{"formula": "Mg3Al14O24", "sg": "Cm", "xc": "Boltzmann equation in r2SCAN", "wave-like tunneling fraction of the lattice thermal conductivity at 600 K from the Boltzmann transport equation with r2SCAN [%]": 17.38, "mean ratio of phonon line width to phonon frequency at 600 K (DFT-BTE, r2SCAN) [%]": 2.05}
{"formula": "SrSc2O4", "sg": "Cmcm", "xc": "Boltzmann equation in r2SCAN", "wave-like tunneling fraction of the lattice thermal conductivity at 600 K from the Boltzmann transport equation with r2SCAN [%]": 15.17, "κ_L,max/κ_L,min at 600 K (r2SCAN, BTE)": 1.56, "lattice thermal conductivity along the least conductive direction at 600 K (BTE, r2SCAN) [W/(m K)]": 3.49, "mean ratio of phonon line width to phonon frequency at 600 K (DFT-BTE, r2SCAN) [%]": 4.52, "average lattice thermal conductivity at 600 K (r2SCAN) [W/(m K)]": 4.3}
{"formula": "SrSm2O4", "sg": "Fd-3m", "xc": "Boltzmann equation in r2SCAN", "wave-like tunneling fraction of the lattice thermal conductivity at 600 K from the Boltzmann transport equation with r2SCAN [%]": 8.46, "κ_L,max/κ_L,min at 600 K (r2SCAN, BTE)": 1.00, "lattice thermal conductivity along the least conductive direction at 600 K (BTE, r2SCAN) [W/(m K)]": 5.58, "mean ratio of phonon line width to phonon frequency at 600 K (DFT-BTE, r2SCAN) [%]": 4.66, "average lattice thermal conductivity at 600 K (r2SCAN) [W/(m K)]": 5.58}